First-principles data

In the lab, Fe0.5Ni0.5 (alloy, Fm-3m) shows an ordered moment of 2.54 μB (single crystal, for Fe, 300 K, disordered, neutron scattering). L10 FeNi in P4/mmm was studied in WC, where its N(E) within ~0.4 eV of EF equals 0.848 states/eV per atom, its spin polarization ratio near the Fermi energy equals -16.86 % and its largest on-site spin moment equals 2.519 Bohr magnetons. The neutral V_Ni defect (next to 4 Cu and 8 Ni) in Ni3Cu4 in I4/mmm, tetragonal (simulation box of 35 atoms) was studied in r2SCAN meta-GGA, where its N(E) within ~0.4 eV of EF equals 0.783 states/eV per atom and its largest on-site spin moment equals 0.665 Bohr magnetons. Within HSE06 hybrid DFT, MgNi3 in P-4m2 is found to have a N(E) within ~0.4 eV of EF of 0.606 states/eV per atom, a polycrystalline shear modulus in the Voigt-Reuss-Hill approximation of 66.24 GPa, an aggregate Young's modulus Y (VRH) of 172.3 GPa, an elastic tensor component C11 of 240.1 GPa, an elastic tensor component C12 of 87.55 GPa and an elastic tensor component C13 of 107.0 GPa. A neutral O interstitial in Mg5CuZn4 in P4/mmm (40-atom cell) was studied in GGA-PBEsol, where its N(E) within ~0.4 eV of EF equals 0.298 states/eV per atom.